Calculated properties

Q: What does PBEsol ΔSCF on r²SCAN+rVV10 geometries give for a surface Ru atom (bonded to 9 Ru, and to 2 O of the adsorbate; 0.1 Å above the adsorbate-free surface's top heavy atom) beside the adsorbed product of the step RuO4 → RuO3* + O* on clean Ru(0001) (at a coverage of 0.99/nm²) (remark: its lab check passed, but had no case like this; the product may have lower forms)?
A: The binding energy of the Ru 3d5/2 photoemission line (zero at the Fermi level, calibrated using one measured line) is 280.02 eV and the Ru 3d5/2 CLS relative to the substrate component is 0.02 eV.